Calculations on LiTlZnTe2 (space group C2/m) with r2SCAN+rVV10 yield an electron effective mass m_e* at 9° from the (001) normal of 0.26 m_e, a m_e* along b of 0.41 m_e and a m_e* at 9° from a of 1.2 m_e. Calculations on Ag2HgSiSe3S (space group Cm) with r2SCAN+rVV10 yield a m_e* along b of 0.13 m_e, a CB effective mass m_e* at 20° from the a* direction of 0.23 m_e and an electron effective mass m_e* at 20° from c of 0.28 m_e. Calculations on KH2ICl8 (space group P-1) with r2SCAN+rVV10 yield an electron effective mass along c of 0.27 m_e and an electron effective mass at 27° from the normal to the ac plane of 36 m_e. Calculations on BaSiP2 (space group I-42d) with r2SCAN+rVV10 yield an electron effective mass in the ab plane of 0.40 m_e and an electron effective mass along c of 0.71 m_e. Calculations on C16H20Cl2N4O4 (space group C2) with r2SCAN+rVV10 yield an electron effective mass m_e* at 14° from the (001) normal of 1.6 m_e, a m_e* along b of 12 m_e and a m_e* at 14° from a of 13 m_e. With DFT (r2SCAN), we obtain for CsK2F3 (space group P-3m1) an electron effective mass in the ab plane of 0.46 m_e and an electron effective mass along c of 0.65 m_e. With r2SCAN+rVV10, we obtain for C14H21NO2S (space group P1) an electron effective mass along an axis tilted 2 degrees from [110] of 3.1 m_e, an electron effective mass along an axis tilted 21 degrees from [1−10] of 5.0 m_e and an electron effective mass m_e* at 3° from the (001) normal of 32 m_e. With DFT (r2SCAN), we obtain for Nd3InS6 (space group Pnnm) an electron effective mass along c of 0.34 m_e, an electron mass parallel to the a-axis of 0.60 m_e and a m_e* along b of 1.4 m_e. Calculations on C18H20Ag2N8 (space group P-1) with r2SCAN+rVV10 yield a CB effective mass m_e* at 13° from the a* direction of 2.0 m_e and an electron effective mass m_e* (12° off the b-axis) of 4.5 m_e. With r2SCAN+rVV10, we obtain for SbCl4F (space group I-4) an electron effective mass in the ab plane of 1.0 m_e and an electron effective mass along c of 0.40 m_e. Calculations on Bi2OSe2 (space group Ibam) with DFT (r2SCAN) yield an electron mass parallel to the a-axis of 0.19 m_e, a m_e* along b of 0.53 m_e and an electron effective mass along c of 0.53 m_e. With r2SCAN+rVV10, we obtain for Zr2I3Cl3 (space group Amm2) a m_e* along b of 1.1 m_e, an electron effective mass along c of 2.7 m_e and an electron mass parallel to the a-axis of 7.0 m_e.